Calculated properties

Task: estimate the r2SCAN+rVV10 result for Cs2Fe5O9 in P-3m1.
Answer: maximum on-site magnetic moment 3.62 μ_B, spontaneous magnetization 0.00 T, absolute DOS spin polarization at E_F 0.0 % and energy of the lowest non-ferromagnetic order relative to the ferromagnetic state -310 meV per magnetic atom

Q: What does r2SCAN give for Fe3AsO6 in #1 (remark: the magnetic order is undecided)?
A: The maximum on-site magnetic moment is 3.57 μ_B and the spontaneous magnetization is 0.00 T.

Q: What does PBE give for nickel cyanamide in #194?
A: The maximum on-site magnetic moment is 1.21 μ_B, the spontaneous magnetization is 0.00 T and the energy of the lowest non-ferromagnetic order relative to the ferromagnetic state is -216 meV per magnetic atom.

Task: estimate the r2SCAN result for Co2Pd8Si in P4/mmm.
Answer: maximum on-site magnetic moment 2.32 μ_B, spontaneous magnetization 0.00 T, absolute DOS spin polarization at E_F 0.0 % and energy of the lowest non-ferromagnetic order relative to the ferromagnetic state -197 meV per magnetic atom